First-principles data

| Crystal | System | Method | Electron work function [eV] |
|---|---|---|---|
| V4Mo | thin (0001)-oriented layer, ~9 Å thick ({111} of the parent cubic lattice) | r2SCAN+SOC | 3.71 |